DFT results

| Crystal | Symmetry | System | Functional | Fault energy [mJ/m²] |
|---|---|---|---|---|
| InP | F-43m | intrinsic stacking fault on (111) | PBEsol on r2SCAN geometries | 19.9 |